Calculated properties

Y3Pt3Al8 (C2/m, monoclinic); r²SCAN; mean Bader charge (Y) 1.62 e; mean Bader charge (Pt) -3.66 e; mean Bader charge (Al) 0.76 e
Y2Pt4GaGe3 (P-4m2, tetragonal); r²SCAN; mean Bader charge (Y) 1.83 e; mean Bader charge (Pt) -1.25 e; mean Bader charge (Ga) 0.52 e; mean Bader charge (Ge) 0.28 e
Pd6Pt2Sb (Immm, orthorhombic); r²SCAN; mean Bader charge (Pd) -0.04 e; mean Bader charge (Pt) -0.30 e; mean Bader charge (Sb) 0.83 e
Y2ScRu2 (Immm, orthorhombic); r²SCAN; mean Bader charge (Y) 1.52 e; mean Bader charge (Sc) 1.24 e; mean Bader charge (Ru) -2.14 e
Li4Mo5O17 (P-1); r²SCAN; mean Bader charge (Li) 0.92 e; mean Bader charge (Mo) 2.80 e; mean Bader charge (O) -1.04 e
Ag2AuSn2 (P-1, triclinic); r²SCAN; mean Bader charge (Ag) -0.08 e; mean Bader charge (Au) -0.67 e; mean Bader charge (Sn) 0.41 e
LiYCoF6 (P42nm); r2SCAN+U; mean Bader charge (Li) 0.93 e; mean Bader charge (Y) 2.40 e; mean Bader charge (Co) 1.55 e; mean Bader charge (F) -0.81 e
Y5Fe2Se2 (Cmcm); r²SCAN; mean Bader charge (Y) 1.33 e; mean Bader charge (Fe) -1.69 e; mean Bader charge (Se) -1.62 e
LuCo(CO3)2 (R-3, rhombohedral); r2SCAN+U; mean Bader charge (Lu) 2.31 e; mean Bader charge (Co) 0.87 e; mean Bader charge (C) 2.37 e; mean Bader charge (O) -1.32 e
ZnIn2Cl2F2 (C2/m); r2SCAN+rVV10; mean Bader charge (Zn) 1.32 e; mean Bader charge (In) 0.85 e; mean Bader charge (Cl) -0.69 e; mean Bader charge (F) -0.82 e
Ni6As (P4/mmm, tetragonal); r²SCAN; mean Bader charge (Ni) 0.04 e; mean Bader charge (As) -0.21 e
Fe4Ge (P-1, triclinic); r²SCAN; mean Bader charge (Fe) 0.10 e; mean Bader charge (Ge) -0.41 e